First-principles data

At the r²SCAN level, the complex formed by titanium replacing hafnium and magnesium replacing hafnium in monoclinic hafnium oxide (spin state with total moment 0 μB for defect charge 0 and 1 μB for defect charge -1, metastable form of the defect at charge -1) (remark: one charge is never the lowest (negative U)) shows a total mass-weighted distortion ΔQ (0/-1) of 6.14 amu^½ Å and a largest atomic displacement between the 0 and -1 charge states of 1.07 Å.

At the HSE level, an N vacancy near the interface of Si3N4 on the polar faces of GaN (0.8 Å into the GaN from interface 2, the N face, (000-1), of GaN against Si3N4, at a site bonded to 3 Ga + 1 Si) (remark: one site in one model; not converged with the cell's size; this method missed its lab check; includes rebonding) shows a mass-weighted distortion ΔQ (+1/-1) of 16.0 amu^½ Å.

According to HSE, H interstitial near the amorphous La2O3/amorphous SiO2 interface (site in a-La2O3 at 1.8 Å from interface no. 2, bound to 1 O in the +1 state and to 3 La in the -1 state) (remark: one site in one model; includes a wider rearrangement of the stack; not converged with the cell's size; this method missed its lab check; includes rebonding) has a mass-weighted distortion ΔQ (+1/-1) of 31.2 amu^½ Å.

According to HISS, nitrogen replacing oxygen in monoclinic zirconia in P21/c (O sublattice position coordinated by 3 Zr atoms, mean separation 2.09 Å, total spin magnetization 1 μB (charge state +4), 0 μB (charge state +3), metastable state of the +3 defect) (remark: it has rearranged away from the named sites; one charge is never the lowest (negative U)) has a total mass-weighted distortion ΔQ (+4/+3) of 2.84 amu^½ Å and a largest atomic displacement between the +4 and +3 charge states of 0.33 Å.

At the r²SCAN level, the complex formed by a missing gallium atom and magnesium replacing gallium in monoclinic gallium oxide (on Ga bonded to 4 O at 1.84 Å on average and Ga bonded to 4 O at 1.84 Å on average, magnetization 1 μB per cell at charge +1 and 2 μB per cell at charge 0, not the lowest-energy form at charge 0) (remark: the same atoms are lower as another defect; one charge is never the lowest (negative U); the pair isn't bound at some charges) shows a total mass-weighted distortion ΔQ (+1/0) of 3.63 amu^½ Å and a largest atomic displacement between the +1 and 0 charge states of 0.53 Å.

According to HSE, Be on C's site next to a vacancy of C in C in Fd-3m (net spin 0 μB at charge 0 and 1 μB at charge -1) has a total mass-weighted distortion ΔQ (0/-1) of 1.09 amu^½ Å and a largest atomic displacement between the 0 and -1 charge states of 0.34 Å.

At the HISS level, the complex formed by oxygen replacing carbon and nitrogen replacing carbon in 4H-silicon carbide (C h site and C k site, spin polarization 1 μB at q=0, 0 μB at q=-1, metastable atomic arrangement at q=0) (remark: one charge is never the lowest (negative U); it has rearranged away from the named sites) shows a total mass-weighted distortion ΔQ (0/-1) of 4.44 amu^½ Å and a largest atomic displacement between the 0 and -1 charge states of 0.89 Å.

According to HISS, the complex formed by a missing germanium atom and carbon replacing silicon in zinc-blende Si0.5Ge0.5 in F-43m (ordered alloy, total magnetic moment 1 μB for q = -1 and 0 μB for q = -2) (remark: the same atoms are lower as another defect) has a total mass-weighted distortion ΔQ (-1/-2) of 1.61 amu^½ Å and a largest atomic displacement between the -1 and -2 charge states of 0.17 Å.